DFT results

| Crystal | Space group | Functional | Remark | Alloy formation energy referenced to the Fd-3m phases of germanium and silicon [meV per atom] |
|---|---|---|---|---|
| Si7Ge | P-43m | TPSS | doubtful: it includes the strain energy of another functional's geometry | 11.26 |